First-principles data

With LDA, we obtain for a neutral Ga-on-Al antisite in a sheet of GaAlS3 (20-atom cell) a valence band maximum below the vacuum level of 6.70 eV.

With HSE06+D3, we obtain for a 2D sheet of Hf4ZrS8Te2 [C2/m] (2 ML) a valence band maximum below the vacuum level of 5.43 eV.

Calculations on a 2D sheet of LiInI4O12 [P-1] (2 ML) with HSE06+D3 yield a valence band maximum below the vacuum level of 7.80 eV.

With HSEsol, we obtain for KLi2LuSb2 (11-20) [P-3m1] (d_slab = 4.6 Å) a valence band maximum below the vacuum level of 4.01 eV.

Calculations on the (100) surface of Si2CSn [Fmm2] (16.5 Å film) with HISS yield a valence band maximum below the vacuum level of 5.22 eV.

With GGA-PBEsol, we obtain for the (110) surface of LaNb2O6 [C2/m] (7.3 Å film) a valence band maximum below the vacuum level of 4.17 eV.

Calculations on BaGaAl (100) [P4/nmm] (d_slab = 4.4 Å) with HSE06 yield a valence band maximum below the vacuum level of 2.78 eV.

Calculations on the (110) surface of Ca2NH [Fd-3m] (8.8 Å film) with r2SCAN+D3(BJ) yield a valence band maximum below the vacuum level of 2.28 eV.

With r2SCAN+SOC, we obtain for W2TiSiC4 (11-20) [P3m1] (d_slab = 8.0 Å) a valence band maximum below the vacuum level of 4.48 eV.

With GGA-PBEsol, we obtain for the (010) surface of Sn2STe [Pmc21] (9.2 Å film) a valence band maximum below the vacuum level of 4.87 eV.

Calculations on As substituting for S (site 2 of 2) in a sheet of Mo2S2SeTe (12.5% As) with r2SCAN+rVV10 (remark: doubtful) yield a valence band maximum below the vacuum level of 5.26 eV.

With HSE06, we obtain for the (001) surface of CdZrF6 [Fm-3m] (16.9 Å film) a valence band maximum below the vacuum level of 11.32 eV.

With HSE06, we obtain for a (100) film of SrTiN2 (about 10 Å thick) a valence band maximum below the vacuum level of 3.95 eV.

Calculations on Cu2ZrS3 (001) [C2/m] (d_slab = 12.8 Å) with r2SCAN+rVV10 yield a valence band maximum below the vacuum level of 4.78 eV.

With r²SCAN, we obtain for a 2D sheet of Mg2Al2Se5 [P-3m1] (1 layer thick) a valence band maximum below the vacuum level of 5.15 eV.

Calculations on the (010) surface of LaSbP2 [Cm] (4.0 Å film) with r²SCAN yield a valence band maximum below the vacuum level of 5.49 eV.

With rMS-RPBEl, we obtain for the (100) surface of Ge [P43212] (11.9 Å film, hydrogen-capped) a valence band maximum below the vacuum level of 4.84 eV.

With MS-PBEl, we obtain for a (10-10)-cut slab of Li3LaAs2 (approx. thickness 11 Å, Na instead of the outermost Li) a valence band maximum below the vacuum level of 2.89 eV.

Calculations on Y2Sc3GaN6 (100) [C2/m] (d_slab = 20.6 Å) with vdW-DF2 yield a valence band maximum below the vacuum level of 3.51 eV.

With HSE06, we obtain for the (11-20) surface of Rb2LiCoCl6 [P-3m1] (13.7 Å film) a valence band maximum below the vacuum level of 7.46 eV.

Calculations on CdAlSbS (11-20) [R3m] (d_slab = 6.4 Å) with PBEsol+D3(BJ) yield a valence band maximum below the vacuum level of 5.27 eV.

With rVV10, we obtain for a 2D sheet of LiZnCl3 [C2/m] (1 layer thick) a valence band maximum below the vacuum level of 7.98 eV.

Calculations on the (11-20) surface of MgCd2HgTe4 [R3m] (4.6 Å film) with HISS yield a valence band maximum below the vacuum level of 6.09 eV.

Calculations on Ba2SrS3 (010) [Immm] (d_slab = 9.3 Å) with vdW-DF3-opt2 yield a valence band maximum below the vacuum level of 4.51 eV.